Simulation summary

Q: What does HSE06 give for the (010) surface of Cd3S2Te [Imm2] (6.4 Å film)?
A: The surface energy is 0.41 J/m2.